Simulation summary

Task: estimate the LDA+U result for vanadium at the magnesium position in monoclinic MgWO4 (1-in-4 replacement).
Answer: total magnetic moment per cell 3 μ_B and maximum spin magnetic moment on a single atom 2.456 μ_B

Task: estimate the r2SCAN result for Ge5 La8 Sb1 in #82.
Answer: cell parameter a 9.472 Å and lattice parameter c 9.412 Å

Task: estimate the HSE06 result for Sr2IrAuIn4 in Amm2.
Answer: DOS near EF (about ±0.2 eV) 0.417 states/eV per atom

Task: estimate the r2SCAN+rVV10 result for the neutral point defect V_Br (site 1 of 4) in Br3 Tc1 in #59 (calculated in a cell of 32 atoms).
Answer: mean radial shift ⟨Δr⟩ of the defect's first neighbours (negative if inward) -0.120 Å and maximum atomic displacement in the host lattice 0.307 Å

Task: estimate the PBEsol result for the neutral point defect Fe_Ni (site 3 of 3) in Fe1 Ni5 Pd2 in #55 (32 atoms per supercell, pure elements as reference).
Answer: defect formation enthalpy ΔHf 0.0 eV

Task: estimate the r2SCAN+D3(BJ) result for Mg substituting for Zn in Cu2ZnAl2 in P2/c (1 in 6) (remark: doubtful: it includes the strain energy of another functional's geometry).
Answer: substitution energy 0.2 eV

Task: estimate the HSE06 result for the point defect S_O (site 1 of 2) in Ca1 O6 Te1 Zn2 in #146 (1-in-24 replacement).
Answer: substitution energy 2.7 eV

Task: estimate the MS-PBEl result for the neutral point defect V_Ti (site 1 of 3) in Al1 Ru6 Ti5 in #71 (24 atoms per supercell, pure elements as reference) (remark: doubtful: it includes the strain energy of another functional's geometry).
Answer: defect formation enthalpy ΔHf 5.4 eV

Task: estimate the LDA result for Cd1 Cu2 S4 Si1 in #121.
Answer: compression modulus 92 GPa

Task: estimate the SCAN result for the neutral point defect V_Sn in Ge1 Si2 Sn1 in #25 (32-atom simulation cell, +1.5% equibiaxial strain parallel to (001), a {001} plane of the underlying tetragonal lattice).
Answer: theoretical E_gap (HOMO-LUMO) 0.000 eV

Q: What does PBEsol give for the neutral point defect V_H (site 1 of 2) in H2 Hf1 Se1 in #160 (calculated in a cell of 32 atoms) (remark: doubtful)?
A: The total magnetic moment per cell is 0.110 μ_B and the maximum spin magnetic moment on a single atom is 0.007 μ_B.

Task: estimate the PBEsol result for Ca1 In2 Ni2 in #12.
Answer: atomic volume 20 Å^3/atom

Q: What does PBEsol give for the (100) surface of Cd1 Pb4 Te5 in #12 (15.4-Å-thick slab)?
A: The conduction band minimum below the vacuum level is 4.0 eV.

Task: estimate the AM05 result for the point defect Ag_Y in hexagonal YSi2 (1-in-8 replacement) (remark: doubtful: it includes the strain energy of another functional's geometry).
Answer: substitution energy 3.7 eV

Q: What does r2SCAN give for the point defect Ga_B in B1 Pt3 in #17 (1-in-8 replacement)?
A: The substitution energy is 0.8 eV.

Q: What does vdW-DF2 give for Nb1 Pt2 S3 Te3 in #8 (remark: doubtful: it includes the strain energy of another functional's geometry)?
A: The formation energy per atom is -0.3 eV atom⁻¹.